First-principles data

We ran r²SCAN+D3(BJ) on neutral antisite tin on the selenium sublattice (next to 3 Sn) in SnZrS2Se2 (No. 156) (supercell size: 24 atoms) and found that its average outward displacement of the defect's nearest neighbors is 0.046 Å and its largest atomic shift in the host crystal is 0.122 Å.
We ran DFT-PBE on substitutional cadmium on the indium site in ScInGa2O6 (No. 146) (substituted fraction x = 1/4) and found that its lattice parameter along the a axis is 5.290 Å, its c lattice constant is 14.01 Å, its average distance from the dopant site to its 6 nearest neighbors is 2.286 Å and its per-atom volume change ΔV/V_0 is 0.358 %.
We ran DFT-PBEsol on Te substituting for Se in MgZnSSe (P3m1) (1 in 9) and found that its ΔE_sub is 0.7 eV.
When Hf2Sn2SeS7 (P1) is calculated with DFT-PBE, the alloy formation enthalpy from the Pc parent compounds HfSnS4 and HfSnSe4 is 8.847 meV atom⁻¹.
When BiSbSeTe2 (No. 8) is calculated with PET-MAD-S 1.6 (machine-learned potential), the E_form is -0.3 eV atom⁻¹.
We ran DFT-r2SCAN on the (110) surface of antifluorite Li2S (Fm-3m) (8.1 Å film) and found that its γ_surf is 0.6 J m⁻².
When the Si2CGe (11-20) surface (No. 160) (5.0 Å thick) is calculated with PET-OMAD-S (machine-learned potential) (remark: doubtful: the cells may differ in a second way, such as a distortion that only some of them made, so their differences needn't come from the stated change), the γ_surf is 0.9 J m⁻².
We ran PBE+D3(BJ) on a sheet of TiPtSe3Te (No. 8) (4L) and found that its mean nearest-neighbour (NN) spacing is 2.512 Å, its vertical distance between the top and bottom atoms is 21.68 Å and its mean interlayer spacing ⟨d⟩ is 6.084 Å.
We ran SevenNet-0 (machine-learned potential) on substitutional carbon on the nitrogen site (next to 4 Hf and 2 Zr) in ordered Hf0.75Zr0.25N (No. 221) (substituted fraction x = 1/16) and found that its ΔE_sub is 1.2 eV.
We ran DFT-r2SCAN on substitutional copper on the cobalt site (site 2 of 4) in Ti2NbCo8Al (No. 25) (substituted fraction x = 1/16) (remark: doubtful) and found that its N(E) within ~0.4 eV of E_F is 1.015 states/eV per atom, its spin polarization P close to the Fermi level is -25.45 %, its net magnetic moment of the simulation cell (spin only) is 17.92 Bohr magnetons and its maximum local spin moment is 1.616 Bohr magnetons.
We ran rev-vdW-DF2 on NbSSe (P-6m2) (remark: doubtful) and found that its N(E) within ~0.4 eV of E_F is 0.704 states/eV per atom.
We ran SevenNet-0 (machine-learned potential) on neutral antisite nitrogen on the carbon sublattice in Ti4C3N (No. 221) (32-atom supercell, elemental reference states) and found that its energy of formation is -1.9 eV.